| Crystal | Symmetry | System | Method | Remark | Result |
|---|---|---|---|---|---|
| (010)-oriented UAg2Tl2Se4 surface | C2/m | film thickness 8.3 Å | LDA | - | ionization potential 4.38 eV |
| potassium calcium bromide | R-3 | neutral vacancy on the calcium sublattice, supercell size: 30 atoms, reference: pure elements | SevenNet-0 (machine-learned potential) | - | formation energy 6.36 eV |
| ScPd6Sn2 | P-62m | (10-10) surface, 6.5 Å film | HSE06 | - | work function 4.63 eV |
| SrCa2Pt8Pd | C2/m | neutral Pt-on-Ca antisite, 36-atom cell | HSE06 | - | density of states within about 0.4 eV of the Fermi level 0.481 states/eV per atom |
| Ti4Co7Ge3Si3 | R3m | Cu substituting for Co (12-fold site), 1 in 14 | BEEF-vdW | doubtful: it includes the strain energy of another functional's geometry | substitution energy 1.03 eV |
| Y2AuP2O | C2/m | (110) surface, 7.7 Å film | HSE06 | - | electron affinity 3.04 eV |
| (110)-oriented cadmium(II) telluride surface | Pnma | film thickness 7.9 Å | SevenNet-0 (machine-learned potential) | - | surface energy 0.18 J/m² |
| La8Ir3PdAu4 | R-3m | neutral antisite palladium on the gold sublattice (site 1 of 2), supercell of 32 atoms | PBEsol | - | density of states within about 0.4 eV of the Fermi level 0.541 states/eV per atom |